Simulation summary

rVV10 gives B4N3P (C2/m) a N(E) within ~0.4 eV of EF of 0.086 states/eV per atom.
GGA-PBE predicts that orthorhombic RuCoIrPtSi₈ (Pmm2) ((001)-plane biaxial strain: +1.2%) has a N(E) within ~0.4 eV of EF of 0.333 states/eV per atom.
r²SCAN+D3(BJ) gives monoclinic W₂Hf₂S₇Se (Pm) (in the unit cell of W₂Mo₂S₇Se) a N(E) within ~0.4 eV of EF of 0.421 states/eV per atom.
LAK gives hexagonal YbC₆ (P6₃/mmc) a N(E) within ~0.4 eV of EF of 0.186 states/eV per atom.
r²SCAN predicts that Li13Sn5 (P-3m1) (at 6 GPa) has a N(E) within ~0.4 eV of EF of 0.160 states/eV per atom.
GGA-PBEsol gives monoclinic AgCu₄As₃S₄ (Pm) a N(E) within ~0.4 eV of EF of 0.327 states/eV per atom.
GGA-PBEsol gives rhombohedral Co₃Ni₂Si₁₀ (R-3m) ((11-20)-plane biaxial strain: -4.5%) a N(E) within ~0.4 eV of EF of 0.210 states/eV per atom.
GGA-PBE predicts that tetragonal Fe (I4/mmm) (-1.2% [001] uniaxial strain) has a N(E) within ~0.4 eV of EF of 1.290 states/eV per atom, a max. Γ phonon freq. (computed cell) of 269.9 1/cm, a maximum local spin moment of 1.486 Bohr magnetons, a strain energy per atom of 1.365 meV/atom and a uniaxial stress σ (positive in tension) of -2.789 GPa. When unstrained Fe (γ (fcc)) is measured, the ordered moment is 0.7 μB (for Fe, precipitates in fcc copper, 1.5-4.6 K, neutron diffraction).